DFT results

1. a-InGaZnO₄ (cooling rate 270 K/ps), Zn atom (with a share of the trapped electrons; neighbours O at 1.90, 1.97 and 2.48 Å; nearest metal Zn at 2.68 Å; 1.4 Å from the defect) at an O vacancy (charge 0; the missing O was bonded to 1 In and 2 Zn; nearest metals Zn at 1.4 Å, In at 1.7 Å, Zn at 1.8 Å, In at 3.2 Å and Zn at 3.5 Å): r2SCAN (remark: such values missed their lab check; a learned potential made the glass; the structure isn't a minimum in HSE06) C_Q (e²qQ/h) of ⁶⁷Zn 41.3 MHz, EFG tensor asymmetry 0.35